Calculated properties

Sc₂Pt [#62] was studied in the Boltzmann equation for a metal (on r2SCAN's electron-phonon coupling, with PBEsol's spin-orbit correction), where its mean free path of electrons at 300 K in r2SCAN, with any correction for spin-orbit coupling equals 1.6 nm, its phonon-limited resistivity at 300 K in r2SCAN, with any correction for spin-orbit coupling equals 181.08 μΩ cm, its resistivity at 300 K of a square wire 8 nm wide in r2SCAN, with any correction for spin-orbit coupling equals 148.9 μΩ cm, its Drude lifetime of the electrons at 300 K equals 8.3 fs, its ratio of the highest to the lowest resistivity by direction in r2SCAN, with any correction for spin-orbit coupling equals 2.24 and its phonon-limited resistivity at 300 K along the best direction in r2SCAN, with any correction for spin-orbit coupling equals 132.34 μΩ cm. As measured, Fe5Si3 (P63/mcm) has an ordered moment of 1.55 μB (Mn5Si3 type, for Fe, other of two inequivalent Fe sites) and a saturation magnetisation of 0.75 T. Within r2SCAN, xifengite (Fe₅Si₃) is found to have a largest atomic moment of 2.46 μB, a magnetisation of 0.00 T, a size of the spin polarisation at Fermi level of 0.00 % and a lead of parallel spins over the best other order of -11 meV per magnetic atom.